{"formula": "BaGaGe", "sg": "P6₃/mmc", "case": "Si dopant on a Ge site (SiGe), doped with 6.25% silicon", "xc": "r2SCAN", "density of states N(E) averaged over approximately EF ± 0.4 eV [states/eV per atom]": 0.422}
{"formula": "CIn₂La₆", "sg": "Fm-3m", "case": "neutral In interstitial (Inᵢ), 36-atom supercell", "xc": "BEEF-vdW", "density of states N(E) averaged over approximately EF ± 0.4 eV [states/eV per atom]": 1.064}
{"formula": "Al₃Cu₃Ni₂", "sg": "P-62m", "case": "Zn dopant on an Al site (ZnAl), 1-in-9 replacement", "xc": "HSE06", "density of states N(E) averaged over approximately EF ± 0.4 eV [states/eV per atom]": 0.254}
{"formula": "Pt₅S₃Se₆Te", "sg": "P3m1", "case": "neutral S interstitial (Sᵢ), 45-atom supercell", "xc": "r2SCAN+rVV10", "density of states N(E) averaged over approximately EF ± 0.4 eV [states/eV per atom]": 0.220}
{"formula": "AuFeSb₄", "sg": "P2₁/c", "xc": "LDA", "density of states N(E) averaged over approximately EF ± 0.4 eV [states/eV per atom]": 0.617}
{"formula": "PtS₁₂SnTa₄", "sg": "P-1", "xc": "rev-vdW-DF2", "density of states N(E) averaged over approximately EF ± 0.4 eV [states/eV per atom]": 0.219, "PtTa₂S₆–SnTa₂S₆ mixing energy (C2/m endmembers as reference) [meV atom⁻¹]": 16.61}
{"formula": "MgLaScIn", "sg": "F-43m", "xc": "v2-sregTM", "density of states N(E) averaged over approximately EF ± 0.4 eV [states/eV per atom]": 0.764}
{"formula": "InLa₂Si₂", "sg": "P4/mbm", "case": "neutral La on the In site (LaIn), 30-atom supercell", "xc": "HSE06", "density of states N(E) averaged over approximately EF ± 0.4 eV [states/eV per atom]": 0.391}